DFT results

orthorhombic NiGe (#62), +1.6% equibiaxial strain in (010), other strain components zero; hybrid DFT (HSE06) (remark: without LO-TO splitting); highest phonon wavenumber at q = 0 (without LO–TO splitting): 262 1/cm
Cu1 Ni2 Sn1 (#139), -1% (001) biaxial strain; DFT-PBEsol; average DOS within approximately ±0.2 eV of the Fermi level: 0.520 states/eV per atom; average Fermi velocity: 5.395 10⁵ m/s; strain energy per atom: 0.690 meV/atom; average of the two in-plane principal stresses (tension taken as positive): -1.446 GPa
Al1 P1 Se3 (#12); r2SCAN+rVV10 (remark: doubtful: it includes the strain energy of another functional's geometry); formation energy per atom: -0.4 eV atom⁻¹
Hf1 O2 (#31); hybrid DFT (HSE06) (remark: doubtful: it includes the strain energy of another functional's geometry); formation energy per atom: -3.7 eV atom⁻¹; vs experiment: Hf1 O2 (phase not stated): formation enthalpy = -271 kcal/mol (298 K)
B2 Ge1 Mg1 O6 (#148), +1.5% (11-20) biaxial strain; DFT (r2SCAN); lowest q = 0 optical phonon frequency ν_opt (minus sign if imaginary): 260.0 1/cm; average high-frequency dielectric constant: 3.155; direction-averaged n(0): 1.776
Cd3 S1 Te2 (#36); DFT (r2SCAN); formation energy per atom: -0.6 eV atom⁻¹
gamma-MoC (P-6m2), +1% biaxial strain in the (10-10) plane; v2-sregTM; average DOS within approximately ±0.2 eV of the Fermi level: 0.208 states/eV per atom; average Fermi velocity: 5.524 10⁵ m/s
Cu8 Ni1 Ti3 (#164); HSEsol; theoretical E_gap: 0.0 eV